Compound	Symmetry	Case	Theory	Volume [Å³ per atom]
B2N4PSb3	#119	-	DFT-PBEsol	13.5
Co2PdSi3Ti3	#8	-	PET-OMat-S (machine-learned potential)	14.9
BrC3N	#11	pressure: 2 GPa	r2SCAN+D3(BJ)	16.1
Al3As5B2	#119	-	DFT-HSE06	18.9